Simulation summary

Formula; Space group; System; Functional; Remark; Result
NbW3S5Te3; P3m1; Sb substituting for Te (site 1 of 3), 1 in 12; rVV10; doubtful: the cell isn't fully relaxed; ΔE_sub 1.02 eV
ScZrSi; P4/nmm, tetragonal; (100) face, 16.0 Å slab; HSE06; -; electron work function 3.40 eV